DFT results

With r²SCAN, we obtain for an ordered alloy with Sb substituting for 1 of 8 N atoms in AlN (P6_3mc) (B4 parent lattice, cell formula Al8N7Sb, cell symmetry P3m1, total charge 0, tensile axis [0001], uniaxial stress conditions) a strain energy (at 1% tensile strain) of 1.2 meV/atom, a strain energy (at 2.5% tensile strain) of 7.4 meV/atom, a strain energy (at 5% tensile strain) of 28.6 meV/atom, a strain energy (at 7.5% tensile strain) of 61.2 meV/atom, a strain energy (at 8.8% tensile strain) of 80.6 meV/atom and a strain energy (at 9.4% tensile strain) of 90.8 meV/atom.
With r²SCAN, we obtain for GaAs (F-43m) (under uniaxial strain perpendicular to (110), in-plane lattice parameters fixed) a strain energy (at 18% tensile strain) of 225.6 meV/atom, a strain energy (at 21% tensile strain) of 287.0 meV/atom, a strain energy (at 24% tensile strain) of 349.8 meV/atom, a strain energy (at 27% tensile strain) of 413.1 meV/atom and a strain energy (at 30% tensile strain) of 475.2 meV/atom.
With r²SCAN, we obtain for Ir (Fm-3m) (under uniaxial tension along [110], all other stress components relaxed) a strain energy (at 1% tensile strain) of 2.6 meV/atom, a strain energy (at 2.5% tensile strain) of 15.4 meV/atom, a strain energy (at 5% tensile strain) of 55.7 meV/atom and a strain energy (at 7.5% tensile strain) of 111.9 meV/atom.
Calculations on SiO2 (P3_121) (alpha-quartz form, loaded perpendicular to (11-20), transverse cell dimensions held constant) with r²SCAN yield a strain energy (at 15.8% tensile strain) of 111.9 meV/atom, a strain energy (at 16.5% tensile strain) of 125.2 meV/atom, a strain energy (at 18% tensile strain) of 154.3 meV/atom, a strain energy (at 21% tensile strain) of 222.1 meV/atom, a strain energy (at 24% tensile strain) of 301.9 meV/atom and a strain energy (at 27% tensile strain) of 391.9 meV/atom.